Formula & Space group & Theory & Result \\
\hline
monoclinic Ti3ScS6 & C2/m & DFT-r2SCAN & E_f -1.77 eV/atom \\
orthorhombic BeIrNb & Pnma & DFT-r2SCAN & E_f -0.58 eV/atom \\
La5Sn3Br & P63/mcm & DFT-PBE & density ρ 6.55 g/cm^3; energy above the lowest-energy combination of other phases -55 meV atom⁻¹; energy of cohesion 4.54 eV/atom; electronic density of states at the Fermi level N(E_F) 0.82 per eV per atom \\
Sc2NiAl2Si4 & I4/mmm & DFT-r2SCAN & net magnetic moment μ 0.00 μ_B/atom \\
RbCuMnTe2 & I-4m2 & r2SCAN+rVV10 & maximum local magnetic moment 4.16 Bohr magnetons; μ_0M 0.00 T; energy advantage of parallel spin alignment over the best alternative arrangement -125 meV per magnetic atom \\
tetragonal Al11Ni2Ti3 & I4/mmm & DFT-r2SCAN & cell volume per atom 14.7 A^3/atom \\
orthorhombic CrFeCsTe3 & Cmcm & r2SCAN+rVV10 & density ρ 5.51 g/cm^3; energy above the lowest-energy combination of other phases 44 meV atom⁻¹; energy of cohesion 3.40 eV/atom; electronic density of states at the Fermi level N(E_F) 0.40 per eV per atom \\
tetragonal Ni2LaSi2 & I4/mmm & DFT-PBE & net magnetic moment μ 0.00 μ_B/atom \\